| compound | symmetry | system | observed | theory | remark | result |
|---|---|---|---|---|---|---|
| GeSi2O6 | No. 5 | [001] axis strained by +2%, remaining dimensions unchanged | - | HSE06@PBE | - | theoretical band gap 6.6 eV |
| Cd4ZnS3Se2 | R3m | +1.6% biaxial strain in the (0001) plane | - | DFT-PBEsol | - | electron effective mass 0.08 m_e |
| Ti2NbTa2C5 | R3m | -0.75% uniaxial strain along [0001] | - | PET-OMAD-S (machine-learned potential) | - | volume 11 Å³/atom |
| HfSnS4 | P-3m1 | at 2 GPa | - | DFT (LDA) | - | electron effective mass 0.40 m_e |
| rhombohedral potassium niobate | No. 160 | +1% uniaxial strain parallel to [11-20] | unstrained KNbO3 (Amm2): electronic permittivity = 4.69, refractive index = 2.33 (at 633 nm) | DFT-PBE | - | mean electronic relative permittivity 5.102; long-wavelength refractive index (mean over directions) 2.259 |
| ordered Hf1.5Zr0.5N | No. 74 | - | - | SevenNet-l3i5 (machine-learned potential) | - | bulk modulus 176 GPa |
| manganese(II) oxide | No. 166 | +1% uniaxial strain parallel to [11-20] | unstrained MnO (AF rB1 (rhombohedrally distorted B1), R-3m): ordered moment = 4.45 μB (for Mn) | SCAN | - | hole mass (harmonic mean over directions) 0.833 m_e; largest spin moment on one atom 4.434 μB |
| ordered MnSe0.5Te0.5 | No. 21 | +1% uniaxial strain parallel to [001] | - | MACE-MPA-0+D3(BJ) (machine-learned potential) | doubtful | energy relative to the unstrained cell 0.249 meV/atom; uniaxial stress, positive in tension 0.285 GPa |